{"formula": "MgHf2O5", "sg": "Cmcm", "xc": "HSE06", "calculated bandgap [eV]": 6.45}
{"formula": "tetragonal Au2InSnThY", "sg": "P-4m2", "xc": "HSE06", "calculated bandgap [eV]": 0.33}
{"formula": "rhombohedral Gd7Ni4Sb7", "sg": "R3", "xc": "HSE06", "calculated bandgap [eV]": 0.00}
{"formula": "orthorhombic Ge3Ir5Sr", "sg": "Pnma", "xc": "r2SCAN", "calculated bandgap [eV]": 0.00}
{"formula": "orthorhombic Ca2Cu2O5", "sg": "Pna2_1", "xc": "r2SCAN", "calculated bandgap [eV]": 1.35}
{"formula": "SbS2", "sg": "C2/m", "case": "no spin", "xc": "r²SCAN+rVV10", "calculated bandgap [eV]": 0.95}
{"formula": "NdS2", "sg": "Pnma", "xc": "HSE06", "remark": "4f levels left out", "calculated bandgap [eV]": 1.04}
{"formula": "monoclinic BiGa2O5", "sg": "Pc", "xc": "r²SCAN+rVV10", "calculated bandgap [eV]": 0.07}
{"formula": "TaIr12In3B2", "sg": "P-4m2", "xc": "HSE06", "calculated bandgap [eV]": 0.00}
{"formula": "orthorhombic Ba2Fe3O7", "sg": "Cmc2_1", "xc": "r2SCAN", "calculated bandgap [eV]": 1.49}
{"formula": "orthorhombic O6SiSn2", "sg": "Pnma", "xc": "r²SCAN+rVV10", "calculated bandgap [eV]": 2.34}
{"formula": "monoclinic CaHf2O12SrTa4", "sg": "P2_1/m", "xc": "r²SCANh", "calculated bandgap [eV]": 0.17}
{"formula": "rhombohedral bismuth nickel manganese oxide", "sg": "R3", "xc": "r²SCAN+U", "calculated bandgap [eV]": 1.31}
{"formula": "N-melilite (N4O3Si3Y2)", "xc": "HSE06", "calculated bandgap [eV]": 4.10}
{"formula": "rhombohedral Mn3SiY2", "sg": "R-3m", "xc": "r2SCAN", "calculated bandgap [eV]": 0.00}
{"formula": "ZnCrTiSe3S", "sg": "P4/nmm", "xc": "r²SCAN+rVV10", "calculated bandgap [eV]": 0.00}